HSE06//r2SCAN+rVV10 predicts that the (0001) surface of β-Si3N4, bare then rearranged, with 4.0 sites per nm² where 2 N were replaced by 3 O (surface unit cell of 1.50 nm²) (remark: a rebuilt layer, which a real surface needn't reach) has a conduction band edge of the slab's upper half on the absolute (vacuum) scale of -2.46 eV.
r2SCAN+rVV10 gives HF-adsorbed hydroxylated hexagonal La2O3(0001) (6.7 HF nm⁻², rearranged OH termination) (surface unit cell of 1.20 nm²) (remark: a rebuilt layer, which a real surface needn't reach) a conduction band edge of the slab's upper half on the absolute (vacuum) scale of -1.63 eV.